Calculated properties

DFT (PBE) run on ordered Al0.75Ga0.25As (space group Pm-3m, no. 221) (remark: doubtful) finished: ΔE_mix vs. Fm-3m AlAs and Fm-3m GaAs = 3.117 meV atom⁻¹